| Compound | Case | Method | Remark | Ru 3d5/2 core-level binding energy (CLBE, Fermi-level reference, aligned to one measured peak) [eV] | Ru 3d5/2 BE shift from the substrate signal [eV] | Initial-state component of the Ru 3d5/2 binding energy shift with respect to the substrate line [eV] | Final-state term of ΔE_B(Ru 3d5/2) relative to the substrate peak [eV] |
|---|---|---|---|---|---|---|---|
| Ru(0001)-p(2×2)-O (θ = 1/4, hcp sites) | surface Ru atom (bonded to H, O and 9 Ru; 1.1 Å below the adsorbate-free surface's top heavy atom; one of 3 alike) beside reacted SiHMe3 (split into C3H9Si (on O) and H (on Ru)), coverage 0.99 per nm² | r2SCAN ΔSCF on r2SCAN+rVV10 geometries | its lab check passed, but had no case like this; other products may be lower | 280.07 | 0.07 | 0.16 | -0.09 |